DFT results

gold hafnium telluride (Au3HfTe4) (P-43m, #215) | r2SCAN+rVV10 | volume: 29.2 Å³ per atom
Sr7Zr8Sb(BO3)16 (P1) | r2SCAN0 (remark: the magnetic order is undecided) | maximum local moment m_max: 0.19 μB | spontaneous magnetization: 0.01 T
Zr4N5 (C2/m) | DFT-r2SCAN | mass density: 6.07 g/cm³ | energy above the convex hull of competing phases: -6 meV atom⁻¹ | crystal binding energy relative to isolated atoms: 7.03 eV atom⁻¹ | total DOS at the Fermi energy: 0.22 per eV per atom
V2Te2O9 (Fdd2, #43), Bi_{Te} defect | the study of a defect in DD-RSH-CAM (with r2SCAN's lattice and size correction) | donor ionisation energy EC − ED calculated with DD-RSH-CAM: 3.45 eV | EA − E_VBM of the defect (DD-RSH-CAM): 1.69 eV | distance of the deepest charge transition level from the closer band edge, calculated with DD-RSH-CAM: 1.69 eV